Relaxed structures from a DFT study of these cases:
- N on Si's site with added H near the interface of SiO2 on Si(001) (model 2)
- N on Si's site near the interface of SiO2 on Si(001) (model 2)

They can include metastable forms and reference structures, such as a clean host or a free molecule. Learned potentials proposed many of the starting structures, and made any amorphous part.

A periodic cell (H7NO84Si166, charge +1, net moment 1 μB), relaxed in r2SCAN:
258
Lattice="12.1738 0 0 0 12.1738 0 0.0833 -0.0539 29.9199" pbc="T T T"
H 12.106 8.174 0.066
Si 9.051 6.937 0.212
Si 7.022 10.739 0.552
Si 4.1 5.242 0.667
O 7.837 7.923 0.669
Si 0.92 0.406 0.831
O 8.586 5.563 0.935
H 3.508 1.22 1.132
Si 10.052 3.005 1.106
O 3.854 6.791 1.065
Si 11.146 7.748 1.099
Si 4.894 1.748 1.227
Si 0.016 4.09 1.227
O 2.03 11.418 1.152
Si 10.897 11.638 1.274
Si 7.303 8.832 1.947
O 2.965 9.093 1.896
Si 6.134 0.045 2.223
Si 8.719 4.584 2.242
Si 1.12 2.329 2.314
Si 4.724 3.75 2.372
Si 3.525 7.643 2.42
Si 9.907 1.145 2.497
Si 12.04 6.062 2.472
Si 10.977 9.647 2.477
Si 2.496 10.559 2.464
Si 6.721 4.26 3.546
Si 5.571 7.995 3.514
Si 7.914 0.653 3.649
Si 9.015 9.18 3.633
Si 4.339 11.488 3.626
Si 2.946 3 3.689
Si 1.78 6.672 3.713
Si 10.258 5.454 3.831
Si 0.618 10.22 3.841
Si 11.633 1.806 3.892
Si 6.11 6.118 4.901
Si 3.661 1.155 4.988
Si 7.285 2.463 5.008
Si 4.925 9.707 5.03
Si 8.475 10.985 5.032
Si 2.375 4.833 5.059
Si 9.622 7.343 5.058
Si 10.952 3.65 5.17
Si 1.208 8.427 5.179
Si 0.028 12.1 5.152
Si 4.274 5.472 6.316
Si 1.88 0.556 6.435
Si 5.465 1.81 6.375
Si 9.09 3.027 6.437
Si 7.833 6.696 6.411
Si 11.486 7.885 6.444
Si 3.089 9.091 6.418
Si 6.69 10.352 6.424
Si 10.31 11.533 6.43
Si 0.6 4.267 6.495
Si 4.862 3.651 7.726
Si 6.066 -0.012 7.776
Si 9.698 1.19 7.786
Si 1.229 2.395 7.781
Si 8.474 4.867 7.77
Si 12.127 6.086 7.828
Si 3.665 7.265 7.755
Si 7.266 8.521 7.783
Si 10.926 9.72 7.804
Si 2.473 10.915 7.799
Si 11.557 1.772 9.12
Si 3.049 3.031 9.125
Si 6.665 4.246 9.136
Si 1.821 6.708 9.132
Si 5.447 7.913 9.144
Si 9.096 9.105 9.145
Si 0.616 10.324 9.138
Si 7.876 0.592 9.152
Si 10.293 5.46 9.152
Si 4.27 11.541 9.18
Si 3.648 1.206 10.517
Si 7.224 2.404 10.517
Si 10.902 3.595 10.451
Si 2.426 4.867 10.466
Si 6.092 6.102 10.478
Si 9.724 7.302 10.516
Si 1.226 8.521 10.532
Si 8.5 10.935 10.498
Si 12.175 12.134 10.516
Si 4.837 9.704 10.56
Si 9.086 2.958 11.82
Si 0.563 4.237 11.76
Si 4.271 5.492 11.815
Si 1.843 0.557 11.881
Si 7.895 6.732 11.865
Si 11.559 7.919 11.877
Si 6.676 10.369 11.865
Si 10.346 11.486 11.862
Si 5.403 1.844 11.954
Si 3.014 9.102 11.971
Si 1.21 2.443 13.117
Si 8.466 4.82 13.101
Si 12.153 6.041 13.144
Si 9.681 1.111 13.19
Si 7.36 8.609 13.238
Si 4.804 3.749 13.285
Si 3.669 7.219 13.276
Si 10.985 9.713 13.315
Si 6.005 12.148 13.269
Si 2.417 10.94 13.354
Si 11.573 1.748 14.411
Si 10.274 5.408 14.428
Si 5.533 7.98 14.546
Si 7.854 0.512 14.589
Si 2.841 3.339 14.564
Si 6.718 4.304 14.575
Si 1.832 6.393 14.551
Si 9.167 9.161 14.715
Si 4.222 11.597 14.742
Si 0.62 10.279 14.757
N 2.044 4.769 15.381
Si 10.952 3.562 15.722
Si 7.395 2.437 15.847
Si 3.593 1.46 15.915
Si 6.492 6.276 15.86
Si 9.517 7.11 15.864
Si 12.142 0.1 15.987
Si 1.218 8.265 15.982
Si 4.864 9.65 16.114
Si 8.503 10.99 16.146
O 8.002 6.676 16.483
Si 0.78 4.42 16.566
Si 4.446 6.263 17.02
Si 11.597 7.188 17.137
Si 10.103 0.293 17.223
Si 5.538 1.993 17.165
Si 9.352 2.606 17.166
Si 1.812 0.838 17.319
O 0.267 5.779 17.316
Si 3.243 8.3 17.299
Si 6.764 9.987 17.531
O 5.318 3.363 18.045
H 2.243 11.922 18.225
O 5.868 0.867 18.279
Si 1.436 2.965 18.284
O 9.113 3.404 18.605
Si 4.398 4.556 18.558
O 11.326 7.608 18.683
O 10.329 10.044 18.833
O 3.009 8.514 18.917
O 2.909 3.701 19.044
Si 6.001 11.606 19.004
Si 10.609 11.577 19.297
Si 7.277 8.461 19.387
O 6.319 7.131 19.534
O 8.847 8.007 19.511
Si 10.358 8.585 19.514
O 0.474 3.16 19.576
O 4.547 11.25 19.631
O 12.154 11.749 19.809
H 2.84 3.71 20.013
O 4.833 4.999 20.046
Si 8.93 3.189 20.203
O 7.043 11.703 20.241
O 8.026 1.886 20.458
Si 2.943 8.323 20.528
H 6.959 9.261 20.589
O 9.662 11.968 20.559
Si 5.413 6.395 20.672
O 2.411 0.059 20.786
O 10.376 2.898 20.859
O 11.066 8.796 20.944
Si 8.2 0.365 20.981
Si 11.963 2.889 21.034
O 8.241 4.444 20.96
O 4.114 7.3 21.024
O 1.465 7.835 20.956
Si 3.684 11.238 20.993
Si 0.826 0.017 21.129
O 3.17 9.737 21.254
O 0.341 1.486 21.583
Si 12.222 7.984 21.739
O 6.312 5.938 21.935
O 11.619 6.499 21.879
O 0.208 4.012 22.093
O 4.595 11.67 22.242
Si 7.358 4.74 22.305
O 0.638 11.165 22.331
H 8.062 0.265 22.434
O 6.609 3.364 22.734
Si 12.006 5.344 22.925
O 0.204 8.751 23.157
O 8.266 5.196 23.566
Si 0.066 10.315 23.568
O 4.963 1.562 23.721
O 1.143 5.822 23.714
Si 4.617 -0.008 23.78
O 10.707 10.781 23.792
O 10.831 5.195 23.995
Si 6.112 2.618 24.093
O 3.159 11.918 24.428
Si 9.428 4.752 24.618
O 5.727 11.403 24.649
O 9.521 3.141 24.743
O 7.309 1.821 24.847
O 8.21 10.615 24.771
O 6.31 8.874 24.949
O 0.958 10.578 24.895
O 3.232 5.222 24.986
O 5.608 6.343 24.951
Si 9.723 11.085 25.042
O 5.482 3.741 25.052
Si 1.649 5.41 25.184
O 9.647 0.521 25.273
Si 6.734 10.377 25.362
Si 8.808 1.892 25.473
Si 4.735 5.089 25.49
Si 2.396 11.006 25.518
O 0.97 3.979 25.584
Si 6.042 7.593 25.88
O 3.294 9.713 25.893
O 9.206 5.452 26.062
O 1.283 6.615 26.204
O 10.314 10.158 26.222
O 2.922 2.506 26.519
O 7.38 7.241 26.715
O 0.459 1.56 26.815
Si 1.378 2.92 26.754
O 4.846 7.898 26.922
O 2.177 11.784 26.915
O 8.737 2.229 27.047
O 6.684 10.518 26.992
O 4.719 5.14 27.105
H 3.611 2.596 27.187
Si 8.273 6.015 27.269
Si 3.727 8.992 27.29
O 12.023 8.499 27.501
Si 1.093 7.426 27.599
Si 11.134 9.871 27.576
Si 0.903 0.241 27.682
O 7.294 4.805 27.743
O 12.013 11.21 27.84
O 2.427 8.289 27.941
O 5.432 2.902 28.082
O 1.138 3.702 28.131
Si 5.761 4.497 28.146
O 5.514 0.283 28.266
O 4.422 10.045 28.319
Si 5.838 10.855 28.366
O 9.274 0.147 28.507
O 9.14 6.575 28.523
Si 8.862 1.714 28.559
O 0.913 6.276 28.743
O 10.009 9.787 28.765
Si 5.857 1.663 29.053
O 1.252 0.753 29.182
O 7.448 1.812 29.331
Si 1.303 4.782 29.301
O 9.87 2.642 29.415
O 5.48 5.12 29.603
Si 9.388 11.087 29.592
O 2.873 4.711 29.756

A periodic cell (H7NO84Si166), relaxed in r2SCAN:
258
Lattice="12.1738 0 0 0 12.1738 0 0.0833 -0.0539 29.9199" pbc="T T T"
H 12.098 8.18 0.07
Si 9.044 6.938 0.216
Si 7.018 10.739 0.559
Si 4.095 5.245 0.668
O 7.829 7.923 0.676
Si 0.913 0.41 0.839
O 8.582 5.563 0.938
H 3.503 1.225 1.133
Si 10.045 3.006 1.116
O 3.855 6.795 1.069
Si 11.139 7.75 1.103
Si 4.89 1.75 1.23
Si 0.009 4.092 1.232
O 2.024 11.421 1.155
Si 10.891 11.64 1.281
O 2.962 9.096 1.897
Si 7.298 8.832 1.956
Si 6.128 0.046 2.228
Si 1.114 2.332 2.321
Si 8.714 4.587 2.25
Si 4.721 3.754 2.374
Si 3.521 7.647 2.424
Si 9.901 1.146 2.505
Si 12.035 6.065 2.476
Si 10.971 9.648 2.483
Si 2.491 10.561 2.468
Si 5.565 7.998 3.522
Si 6.716 4.263 3.552
Si 9.01 9.182 3.64
Si 4.332 11.491 3.632
Si 7.907 0.655 3.655
Si 2.943 3.004 3.694
Si 1.777 6.675 3.717
Si 10.254 5.457 3.837
Si 0.613 10.222 3.846
Si 11.627 1.809 3.899
Si 6.104 6.12 4.909
Si 3.657 1.16 4.994
Si 7.28 2.467 5.013
Si 4.92 9.71 5.037
Si 8.468 10.988 5.039
Si 2.371 4.837 5.064
Si 9.617 7.345 5.064
Si 10.947 3.653 5.177
Si 1.203 8.43 5.185
Si 0.023 12.103 5.159
Si 4.269 5.474 6.325
Si 1.876 0.559 6.441
Si 5.461 1.814 6.381
Si 9.085 3.03 6.444
Si 7.828 6.698 6.419
Si 3.084 9.093 6.425
Si 6.684 10.355 6.432
Si 10.304 11.537 6.435
Si 0.597 4.27 6.501
Si 11.481 7.886 6.45
Si 4.858 3.653 7.736
Si 6.063 -0.007 7.783
Si 9.694 1.194 7.793
Si 1.227 2.398 7.788
Si 8.469 4.87 7.779
Si 12.125 6.089 7.835
Si 3.661 7.268 7.762
Si 7.26 8.523 7.791
Si 10.918 9.722 7.807
Si 2.47 10.92 7.805
Si 11.555 1.776 9.127
Si 3.046 3.032 9.136
Si 6.66 4.249 9.148
Si 1.818 6.71 9.14
Si 0.608 10.326 9.136
Si 7.873 0.596 9.16
Si 10.29 5.463 9.158
Si 5.441 7.916 9.153
Si 9.091 9.108 9.152
Si 4.268 11.546 9.188
Si 3.647 1.208 10.531
Si 7.219 2.406 10.528
Si 10.901 3.6 10.46
Si 2.427 4.87 10.476
Si 6.084 6.106 10.49
Si 9.717 7.303 10.522
Si 1.222 8.531 10.532
Si 8.493 10.938 10.506
Si 12.173 12.134 10.516
Si 4.831 9.71 10.566
Si 9.084 2.966 11.828
Si 0.564 4.239 11.768
Si 4.265 5.498 11.835
Si 1.838 0.547 11.888
Si 7.889 6.738 11.871
Si 11.557 7.921 11.873
Si 6.67 10.372 11.875
Si 10.345 11.488 11.864
Si 5.398 1.856 11.973
Si 3.009 9.1 11.973
Si 1.221 2.44 13.114
Si 8.445 4.822 13.11
Si 12.174 6.057 13.146
Si 9.68 1.115 13.192
Si 7.341 8.608 13.249
Si 5.994 -0.024 13.278
Si 4.819 3.766 13.314
Si 3.683 7.235 13.291
Si 10.991 9.713 13.314
Si 2.425 10.936 13.368
Si 11.579 1.751 14.408
Si 10.275 5.425 14.396
Si 7.85 0.516 14.588
Si 2.847 3.327 14.571
Si 6.715 4.342 14.617
Si 1.858 6.384 14.565
Si 5.539 7.947 14.571
Si 9.163 9.179 14.699
Si 0.62 10.269 14.768
Si 4.223 11.598 14.771
N 1.95 4.731 15.329
Si 10.895 3.574 15.694
Si 7.368 2.433 15.844
Si 9.494 7.117 15.83
Si 3.588 1.468 15.947
Si 12.155 0.107 15.995
Si 6.458 6.281 15.956
Si 1.297 8.258 16.002
Si 4.863 9.621 16.122
Si 8.499 10.995 16.145
Si 0.766 4.269 16.512
O 8.03 6.685 16.508
Si 4.361 6.124 16.892
Si 9.324 2.608 17.15
Si 11.569 7.301 17.059
Si 10.103 0.306 17.206
Si 5.531 2.023 17.207
Si 1.801 0.847 17.35
Si 3.34 8.194 17.34
O 0.249 5.735 17.429
Si 6.772 9.976 17.529
O 5.424 3.395 18.07
H 2.247 11.885 18.193
O 5.826 0.848 18.286
Si 1.558 3.002 18.318
H 0.15 5.535 18.377
Si 4.328 4.498 18.544
O 9.13 3.426 18.585
O 11.34 7.584 18.651
O 2.949 3.656 18.841
O 10.418 10.044 18.766
O 3.013 8.514 18.932
Si 6 11.589 19
Si 10.633 11.582 19.267
Si 7.309 8.471 19.396
O 0.436 3.354 19.48
O 8.894 8.046 19.519
Si 10.402 8.608 19.49
O 6.388 7.135 19.564
O 4.569 11.17 19.644
O 12.164 11.77 19.807
O 4.841 5.007 20
Si 8.961 3.179 20.18
O 7.03 11.709 20.248
O 8.066 1.868 20.416
Si 2.976 8.294 20.535
O 9.658 11.906 20.529
Si 5.431 6.363 20.634
H 7.007 9.286 20.591
O 2.443 0.022 20.765
O 10.414 2.869 20.811
Si 12.008 2.975 20.947
O 11.144 8.837 20.897
Si 8.215 0.352 20.955
O 8.289 4.424 20.969
O 4.168 7.309 21.031
O 1.497 7.773 20.961
Si 3.697 11.192 20.995
Si 0.863 0.075 21.094
O 3.146 9.708 21.287
O 0.467 1.592 21.451
Si 0.092 8.017 21.731
O 6.32 5.901 21.918
O 11.587 6.569 21.922
O 0.162 4.076 22.061
Si 7.371 4.721 22.287
O 4.599 11.63 22.254
H 8.099 0.276 22.413
O 0.609 11.314 22.362
O 6.649 3.332 22.726
Si 11.986 5.381 22.927
O 0.27 8.835 23.116
O 8.261 5.189 23.565
Si 0.076 10.384 23.552
O 4.979 1.547 23.71
O 1.127 5.841 23.721
Si 4.622 -0.018 23.776
O 10.698 10.779 23.793
O 10.825 5.213 24.013
Si 6.121 2.609 24.078
O 3.166 11.932 24.441
Si 9.419 4.756 24.617
O 5.721 11.398 24.668
O 9.524 3.145 24.751
O 8.209 10.617 24.779
O 7.308 1.821 24.865
O 5.602 6.343 24.945
O 0.946 10.628 24.901
O 5.476 3.738 25.023
O 3.223 5.224 24.987
O 6.314 8.87 24.958
Si 9.721 11.089 25.044
Si 1.642 5.416 25.181
O 9.648 0.524 25.28
Si 6.734 10.374 25.37
Si 8.809 1.896 25.477
Si 4.731 5.083 25.471
Si 2.392 11.027 25.524
O 0.961 3.986 25.586
Si 6.03 7.588 25.88
O 3.27 9.719 25.899
O 9.19 5.454 26.065
O 1.28 6.617 26.212
O 10.311 10.165 26.228
O 2.916 2.514 26.516
O 7.356 7.231 26.732
O 0.454 1.567 26.822
Si 1.372 2.928 26.753
O 4.825 7.897 26.913
O 2.181 11.799 26.927
O 6.688 10.512 27.003
O 8.743 2.232 27.053
O 4.723 5.13 27.089
H 3.606 2.595 27.182
Si 8.262 6.01 27.274
Si 3.714 8.995 27.289
O 12.018 8.503 27.505
Si 1.087 7.428 27.604
Si 11.131 9.877 27.579
Si 0.9 0.248 27.689
O 7.292 4.793 27.753
O 12.014 11.213 27.846
O 2.42 8.291 27.951
O 5.422 2.897 28.083
O 1.135 3.707 28.134
Si 5.754 4.492 28.141
O 5.51 0.279 28.271
O 4.419 10.042 28.319
Si 5.836 10.851 28.371
O 9.271 0.151 28.515
O 9.13 6.575 28.527
Si 8.859 1.718 28.564
O 0.902 6.279 28.748
O 10.008 9.791 28.77
Si 5.851 1.661 29.055
O 1.243 0.761 29.191
O 7.441 1.814 29.33
Si 1.294 4.784 29.306
O 9.863 2.646 29.424
O 5.466 5.122 29.594
Si 9.384 11.089 29.599
O 2.863 4.718 29.763

A periodic cell (H7NO84Si166), relaxed in r2SCAN:
258
Lattice="12.1738 0 0 0 12.1738 0 0.0833 -0.0539 29.9199" pbc="T T T"
H 12.1 8.176 0.067
Si 9.048 6.936 0.213
Si 7.019 10.738 0.557
Si 4.095 5.242 0.669
O 7.833 7.921 0.671
Si 0.917 0.407 0.836
O 8.585 5.56 0.933
H 3.506 1.222 1.129
Si 10.049 3.005 1.113
O 3.85 6.792 1.066
Si 11.143 7.748 1.102
Si 4.892 1.748 1.23
Si 0.012 4.091 1.233
O 2.027 11.418 1.152
Si 10.895 11.639 1.278
O 2.963 9.094 1.894
Si 7.301 8.83 1.952
Si 6.13 0.045 2.227
Si 8.717 4.585 2.247
Si 1.118 2.33 2.318
Si 4.723 3.751 2.374
Si 3.522 7.645 2.422
Si 9.905 1.144 2.501
Si 12.038 6.063 2.475
Si 10.974 9.647 2.48
Si 2.493 10.559 2.466
Si 6.719 4.262 3.549
Si 5.568 7.996 3.517
Si 9.012 9.181 3.636
Si 4.335 11.489 3.63
Si 7.911 0.655 3.653
Si 2.945 3.002 3.694
Si 1.779 6.674 3.717
Si 10.255 5.455 3.834
Si 0.616 10.221 3.844
Si 11.63 1.807 3.897
Si 6.107 6.12 4.906
Si 3.66 1.158 4.992
Si 7.283 2.466 5.011
Si 4.923 9.708 5.034
Si 8.472 10.986 5.036
Si 2.373 4.835 5.063
Si 9.62 7.344 5.061
Si 10.95 3.652 5.174
Si 1.206 8.429 5.184
Si 0.026 12.101 5.157
Si 4.272 5.474 6.323
Si 1.878 0.558 6.44
Si 5.464 1.814 6.38
Si 9.088 3.029 6.441
Si 7.83 6.698 6.416
Si 11.484 7.885 6.448
Si 3.087 9.092 6.424
Si 6.688 10.354 6.428
Si 10.307 11.536 6.433
Si 0.599 4.269 6.499
Si 4.86 3.654 7.733
Si 6.066 -0.008 7.78
Si 9.697 1.193 7.791
Si 1.229 2.397 7.786
Si 8.472 4.869 7.775
Si 12.126 6.088 7.833
Si 3.663 7.267 7.762
Si 7.263 8.523 7.787
Si 10.921 9.721 7.805
Si 2.472 10.918 7.804
Si 11.557 1.776 9.126
Si 3.047 3.034 9.133
Si 6.663 4.25 9.144
Si 1.819 6.71 9.139
Si 9.092 9.106 9.148
Si 0.611 10.323 9.136
Si 7.875 0.595 9.158
Si 10.292 5.463 9.156
Si 5.446 7.915 9.151
Si 4.271 11.545 9.185
Si 3.649 1.209 10.524
Si 7.222 2.407 10.524
Si 10.903 3.6 10.457
Si 2.426 4.87 10.475
Si 6.091 6.106 10.488
Si 9.721 7.304 10.52
Si 1.222 8.528 10.534
Si 8.496 10.937 10.502
Si 12.172 12.131 10.514
Si 4.835 9.709 10.564
Si 9.085 2.965 11.825
Si 0.561 4.244 11.77
Si 4.269 5.499 11.826
Si 1.84 0.549 11.879
Si 7.896 6.735 11.872
Si 11.556 7.919 11.878
Si 6.675 10.368 11.872
Si 10.345 11.483 11.865
Si 5.4 1.856 11.966
Si 3.013 9.1 11.97
Si 1.212 2.436 13.107
Si 8.465 4.822 13.111
Si 9.679 1.112 13.187
Si 12.167 6.056 13.156
Si 7.357 8.609 13.249
Si 5.998 -0.024 13.271
Si 4.81 3.763 13.305
Si 3.682 7.231 13.286
Si 10.991 9.713 13.321
Si 2.422 10.939 13.358
Si 11.572 1.75 14.405
Si 10.279 5.417 14.426
Si 7.85 0.513 14.586
Si 2.829 3.339 14.557
Si 6.717 4.34 14.595
Si 1.855 6.394 14.566
Si 5.546 7.954 14.559
Si 9.172 9.157 14.715
Si 0.629 10.267 14.765
Si 4.226 11.593 14.756
N 1.943 4.727 15.308
Si 10.925 3.555 15.717
Si 7.378 2.442 15.832
Si 3.593 1.473 15.917
Si 6.474 6.278 15.936
Si 9.522 7.11 15.876
Si 12.146 0.1 15.98
Si 1.256 8.264 16.005
Si 4.857 9.62 16.118
Si 8.501 10.989 16.141
Si 0.749 4.405 16.547
O 8.023 6.68 16.512
Si 4.33 6.157 16.804
Si 9.329 2.603 17.149
Si 11.615 7.194 17.123
Si 10.1 0.299 17.207
Si 5.535 2.02 17.174
Si 1.809 0.849 17.313
O 0.258 5.77 17.299
Si 3.297 8.22 17.321
Si 6.763 9.982 17.527
O 5.373 3.381 18.072
H 2.237 11.929 18.218
O 5.854 0.869 18.271
Si 1.46 2.986 18.271
Si 4.428 4.617 18.471
O 9.106 3.404 18.592
O 11.352 7.603 18.679
O 10.38 10.05 18.806
O 3.024 8.513 18.93
O 2.938 3.695 18.988
Si 5.995 11.607 18.989
Si 10.618 11.587 19.277
Si 7.307 8.482 19.393
O 8.88 8.032 19.512
Si 10.393 8.596 19.497
O 0.5 3.179 19.571
O 6.366 7.154 19.576
O 4.545 11.246 19.631
O 12.154 11.78 19.812
H 2.971 3.594 19.953
O 4.822 5.034 19.992
Si 8.94 3.186 20.187
O 7.025 11.716 20.239
O 8.04 1.884 20.456
Si 2.96 8.319 20.532
O 9.654 11.945 20.541
H 7.011 9.299 20.59
Si 5.417 6.397 20.654
O 2.417 0.068 20.793
O 10.391 2.896 20.832
O 11.102 8.819 20.928
Si 8.2 0.359 20.966
Si 11.978 2.908 21.015
O 8.256 4.436 20.962
O 4.14 7.318 21.048
O 1.487 7.816 20.977
Si 3.683 11.235 20.988
Si 0.831 0.04 21.127
O 3.156 9.741 21.263
O 0.36 1.512 21.586
Si 0.065 7.996 21.734
O 6.292 5.902 21.93
O 11.605 6.523 21.893
O 0.191 4.03 22.089
O 4.592 11.666 22.244
Si 7.355 4.726 22.292
O 0.631 11.196 22.337
H 8.072 0.257 22.421
O 6.624 3.34 22.732
Si 11.994 5.357 22.922
O 0.215 8.768 23.153
O 8.254 5.189 23.563
Si 0.066 10.329 23.561
O 4.961 1.558 23.728
O 1.131 5.826 23.72
Si 4.614 -0.011 23.776
O 10.703 10.782 23.794
O 10.822 5.201 23.998
Si 6.114 2.612 24.09
O 3.157 11.921 24.433
Si 9.417 4.754 24.612
O 9.516 3.143 24.746
O 5.72 11.401 24.655
O 8.207 10.616 24.776
O 7.303 1.818 24.862
O 0.949 10.591 24.898
O 5.481 3.743 25.04
O 3.226 5.22 24.987
O 5.601 6.347 24.952
O 6.308 8.874 24.955
Si 9.72 11.086 25.042
Si 1.643 5.411 25.183
O 9.645 0.522 25.279
Si 6.731 10.378 25.364
Si 8.806 1.893 25.477
Si 4.731 5.088 25.482
Si 2.39 11.01 25.518
O 0.966 3.979 25.588
Si 6.034 7.593 25.883
O 3.283 9.714 25.895
O 9.193 5.455 26.059
O 1.282 6.614 26.21
O 10.31 10.16 26.225
O 2.917 2.503 26.529
O 7.367 7.239 26.724
O 0.455 1.561 26.819
Si 1.373 2.922 26.758
O 4.835 7.899 26.923
O 2.175 11.786 26.918
O 6.682 10.518 26.995
O 8.742 2.232 27.051
O 4.716 5.135 27.099
H 3.61 2.608 27.191
Si 8.267 6.013 27.27
Si 3.719 8.995 27.291
O 12.017 8.499 27.503
Si 1.088 7.426 27.602
Si 11.129 9.872 27.577
Si 0.901 0.241 27.685
O 7.289 4.801 27.746
O 12.011 11.209 27.843
O 2.421 8.292 27.945
O 5.426 2.901 28.083
O 1.129 3.705 28.135
Si 5.755 4.496 28.145
O 5.512 0.283 28.269
O 4.417 10.047 28.319
Si 5.836 10.854 28.369
O 9.27 0.149 28.511
O 9.135 6.574 28.523
Si 8.861 1.716 28.563
O 0.909 6.277 28.747
O 10.005 9.788 28.766
Si 5.853 1.663 29.056
O 1.248 0.754 29.185
O 7.444 1.816 29.33
Si 1.297 4.782 29.307
O 9.867 2.644 29.42
O 5.472 5.123 29.599
Si 9.385 11.087 29.597
O 2.869 4.711 29.757
